First-principles data

PET-OMat-S (machine-learned potential) gives trigonal BiCuInSn (P3m1, #156) (remark: without LO-TO splitting) a highest Γ-point phonon frequency of 134 1/cm.

DFT-PBEsol predicts that cubic BiLi3 (Fm-3m, #225) has a lattice parameter along the a axis of 6.645 angstrom, a crystallographic density Dx of 5.202 g/cc, a ⟨dNN⟩ of 2.877 angstrom, a shortest Li–X distance (X in the first shell) of 2.877 angstrom and a largest Li–ligand distance in the first coordination shell of 2.877 angstrom. In the lab, BiLi3 (Fm-3m) shows a = 6.708 Å (cubic) and a density of 5.03 g/cm³ (X-ray density).